Simulation summary

## NbN (space group Fm-3m), under uniaxial strain perpendicular to (100), in-plane lattice parameters fixed
DFT (r2SCAN) results
remark: in r2SCAN the structure is unstable, or nearly so, even before it's strained
bond distance r_Nb–N (bond with the largest elongation, ε_tensile = 0%): 2.206 Å
bond distance r_Nb–N (bond with the largest elongation, ε_tensile = 1.2%): 2.232 Å
bond distance r_Nb–N (bond with the largest elongation, ε_tensile = 3%): 2.272 Å
bond distance r_Nb–N (bond with the largest elongation, ε_tensile = 6%): 2.338 Å
bond distance r_Nb–N (bond with the largest elongation, ε_tensile = 9%): 2.404 Å
bond distance r_Nb–N (bond with the largest elongation, ε_tensile = 12%): 2.470 Å